{"compound": "Zr6IrPt", "space_group": "#139", "method": "DFT (r2SCAN)", "Zr 4d partial density of states at the Fermi level per eV per Zr atom": 0.81, "Ir 5d partial density of states at the Fermi level per eV per Ir atom": 0.30, "Pt 5d partial density of states at the Fermi level per eV per Pt atom": 0.24}
{"compound": "CoZnAs", "space_group": "#129", "method": "DFT (r2SCAN)", "Co 3d partial density of states at the Fermi level per eV per Co atom": 0.65, "Zn 3d partial density of states at the Fermi level per eV per Zn atom": 0.011, "As 4s partial density of states at the Fermi level per eV per As atom": 0.022, "As 4p partial density of states at the Fermi level per eV per As atom": 0.27}